First-principles data

ZrSiO4 in I41/amd, P on Si's site next to a vacancy of O, charge -3 by DFT-r2SCAN (remark: such values missed their lab check, which had only other elements) → initial-state ΔBE(Zr 3d) vs. defect-free crystal (single atom at r = 2.6 Å from defect center) -1.65 eV, initial-state ΔBE(Zr 3d) vs. defect-free crystal (single atom at r = 2.9 Å from defect center) -1.91 eV, initial-state ΔBE(Zr 3d) vs. defect-free crystal (single atom at r = 3.1 Å from defect center) -1.13 eV, initial-state ΔBE(Zr 3d) vs. defect-free crystal (single atom at r = 3.9 Å from defect center) -1.35 eV, initial-state ΔBE(Zr 3d) vs. defect-free crystal (single atom at r = 4.0 Å from defect center) -1.60 eV